C$_{14}$H$_{10}$F$_3$NO [P$\bar{1}$, triclinic]; HSE06; calculated minimum direct energy gap: 3.95 eV; calculated E$_{gap}$ with SO coupling: 3.85 eV